formula; space group; functional; remark; enthalpy of formation [eV per atom]
carbon ditelluride; Pa3̄; MACE-MPA-0+D3(BJ) (machine-learned potential); -; 1.2
scandium arsenate; Cmmm; WC; -; -2.2
Ta₄AuIn₃; P4/mmm; SevenNet-l3i5 (machine-learned potential); -; 0.1
Mg₃Hg₃Zn₂O₈; P4mm; r2SCAN; -; -1.5
Ag₃Sc₂InSe₆; C2/m; HSE06; -; -1.0
SrLaAgSe₃; Cmcm; PET-OMAD-S (machine-learned potential); -; -1.5
KErPo2; P63/mmc; PBEsol; -; -1.1
Rb₂AuBi; Cmcm; rev-vdW-DF2; doubtful: it includes the strain energy of another functional's geometry; -0.4
V2H; C222; SOGGA; -; -0.2
Ti2ZrC; C2/m; revTPSS; doubtful: it includes the strain energy of another functional's geometry; -0.5
Zr₆ScGa₂O₃; C2/m; r2SCAN; -; -1.5
Ta₃Pd₂Zn; P4mm; r2SCAN+D3(BJ); -; -0.3
RhNiCuSi; F4̄3m; r2SCAN; -; -0.4
Li₂AlF₆; P3̄m1; SevenNet-l3i5 (machine-learned potential); -; -2.9
LaAgCuIn3; P-6m2; SCAN+rVV10; doubtful: it includes the strain energy of another functional's geometry; -0.4
VW₃CN₃; P6̄m2; r2SCAN; -; -0.6